Computed values

At the DFT (PBEsol) level, the band of the bend of GeH bonded to two Ge (one mode per cell) at the reacting site after the step GeH3* → GeH* + H2(g) (at two bonded surface atoms (Ge-GeH3 and Ge-H)) on otherwise hydrogen-terminated Si(110) surface (1.3 nm² supercell) (remark: not checked against measurements; the product may have lower forms; rough, from few k-points) shows an integrated IR absorption intensity per cell, summed over both in-plane polarisations of 250 km/mol.
According to HSE06 hybrid DFT, interstitial hydrogen in amorphous Ga2O3 (number of atoms: 180, sample index: 7, Fermi level: CBM, reference: ½H2) (remark: a learned potential made the glass; the activation energy is too high, to judge by measurements) has a combined formation (lowest) and long-range migration energy, E_f + Eb, in the +1 charge state of 1.06 eV.